{"compound": "hexagonal pentatitanium trisilicide (Ti5Si3)", "space_group": "P6_3/mcm, #193", "method": "isotropic Eliashberg theory in r2SCAN", "superconducting temperature by isotropic Eliashberg theory [K]": 0.0}
{"compound": "rhombohedral SrV4S8", "space_group": "R3m, #160", "method": "DFT-HSE06", "calculated least direct gap [eV]": 0.78}
{"compound": "monoclinic Mg2HgSe3", "space_group": "Cc, #9", "method": "G0W0 with spin-orbit coupling", "calculated band gap [eV]": 2.60}
{"compound": "tetragonal ZnBeGe2N4", "space_group": "I-4, #82", "method": "r2SCAN+rVV10", "bulk modulus [GPa]": 200}
{"compound": "magnesium scandium selenide spinel", "method": "PBEsol, with HSE06's band energies", "acoustic phonons' share of the electrons' resistance, to the nearest 5% [%]": 0.00, "momentum relaxation time of electrons [fs]": 22, "electron mobility from full matrix elements, along the best axis [cm²/(V s)]": 78, "size of the Seebeck coefficient with 10¹⁸ electrons per cm³, by that model [μV/K]": 350, "electrons' density-of-states mass on HSE06's bands [mₑ]": 0.45, "weighted electron mobility, the mobility times the density-of-states mass to the power 3/2 [cm²/(V s)]": 24}
{"compound": "triclinic TlSnSe3", "space_group": "P-1, #2", "method": "r2SCAN+rVV10", "formation energy [eV/atom]": -0.39}
{"compound": "orthorhombic lead tetraborate (PbB4O7)", "space_group": "Pmn2_1, #31", "system": "(100) slab", "method": "r2SCAN+rVV10", "surface energy [J/m2]": 1.17}
{"compound": "monoclinic Ba4Nb25O40", "space_group": "P2/m, #10", "system": "wavelength: 633, thickness: 10", "method": "DFT-PBEsol", "mean absorption of a small sphere in water from 400 to 700 nm [μm² per μm³]": 17.8, "mean absorption of a small sphere in water from 700 to 1350 nm [μm² per μm³]": 5.7, "mean ε2 of the transitions between bands from 800 to 2500 nm": 9.0}
{"compound": "tetragonal Sc4PdZn3", "space_group": "P4/mmm, #123", "method": "DFT-r2SCAN", "resistivity at 300 K of a square wire 8 nm wide in r2SCAN, with any correction for spin-orbit coupling [μΩ cm]": 28.8, "Drude lifetime of the electrons at 300 K in r2SCAN, with any correction for spin-orbit coupling [fs]": 9.9, "phonon-limited resistivity at 77 K by Ziman's formula in r2SCAN, with any correction for spin-orbit coupling [μΩ cm]": 4.32, "plasma energy in r2SCAN, with any correction for spin-orbit coupling [eV]": 4.45, "rise of the phonon-limited resistivity with temperature at 300 K [% per K]": 0.358, "ratio of the highest to the lowest resistivity by direction in r2SCAN, with any correction for spin-orbit coupling": 1.35}
{"compound": "AlV2O4", "space_group": "Fd-3m", "method": "DFT-r2SCAN", "largest atomic moment [μB]": 1.77, "magnetisation [T]": 0.00, "size of the spin polarisation at Fermi level [%]": 0.00, "lead of parallel spins over the best other order [meV per magnetic atom]": -219}
{"compound": "orthorhombic bismuth metasilicate (Bi2SiO5)", "space_group": "Cmc2_1, #36", "system": "gap: HSE06, wavelength: 248, thickness: 500", "method": "DFT-r2SCAN", "calculated Kane energy of the transition across the least direct gap [eV]": 1.53}
{"compound": "BiSc3(BO3)4", "space_group": "R32", "method": "DFT-r2SCAN", "net magnetic moment [μB/atom]": 0.00}
{"compound": "orthorhombic MgZn2S3", "space_group": "Cmc2_1, #36", "method": "DFT-r2SCAN", "remark": "without LO-TO splitting", "highest zone-center phonon frequency [cm-1]": 355}
{"compound": "Ta2Cr2C3", "space_group": "R-3m", "method": "DFT-PBEsol", "shear modulus [GPa]": 111, "Young's modulus [GPa]": 294}
{"compound": "orthorhombic lanthanum scandium oxide (100) surface", "space_group": "Pnma, #62", "method": "DFT-r2SCAN", "ionization energy [eV]": 5.81}
{"compound": "trigonal SrGeTeO6", "space_group": "P312, #149", "system": "temperature: 300", "method": "DFT-HSE06", "lattice thermal conductivity in its best direction at 300 K by the Boltzmann equation in HSE06 [W/(m K)]": 12.48, "mean lattice thermal conductivity with one isotope of each element at 300 K by the Boltzmann equation in HSE06 [W/(m K)]": 10.34, "share of the heat-carrying phonons' scattering that is by four-phonon collisions at 300 K by the Boltzmann equation in HSE06 [%]": 4.9, "free path beyond which half of the heat is carried at 300 K by the Boltzmann equation in HSE06 [nm]": 36.7, "lattice thermal conductivity along a at 300 K by the Boltzmann equation in HSE06 [W/(m K)]": 12.48, "lattice thermal conductivity along b at 300 K by the Boltzmann equation in HSE06 [W/(m K)]": 12.48}
{"compound": "Pd2SnBi", "space_group": "Pmmn", "method": "r2SCAN+rVV10", "bulk modulus [GPa]": 113}
{"compound": "orthorhombic CaTi2N3", "space_group": "Immm, #71", "method": "linear response in r2SCAN", "electron-phonon coupling λ": 0.38}
{"compound": "orthorhombic Sc5Tc2C7", "space_group": "Cmmm, #65", "method": "DFT-r2SCAN", "volume [Å³/atom]": 12.2}
{"compound": "trigonal La3Ga3Al2SnO14 (11-21) surface", "space_group": "P321, #150", "method": "DFT-r2SCAN", "remark": "perhaps lowered by a distortion", "surface energy [J/m2]": 1.30}
{"compound": "Cu2ZnGeTeS3", "space_group": "Cm", "method": "DFT-r2SCAN", "density [g/cm³]": 4.96, "energy above competing phases [meV/atom]": 52, "cohesive energy [eV/atom]": 3.47}
{"compound": "orthorhombic Sr3Al2As4", "space_group": "Pnma, #62", "method": "HSEsol", "net magnetic moment [μB/atom]": 0.00}
{"compound": "rhombohedral Mg3MoO6", "space_group": "R-3, #148", "method": "DFT-r2SCAN", "density [g/cm³]": 4.07, "energy above competing phases [meV/atom]": 61, "cohesive energy [eV/atom]": 5.40}
{"compound": "FeB-type zirconium monogermanide (110) surface", "method": "DFT-r2SCAN", "work function [eV]": 3.65}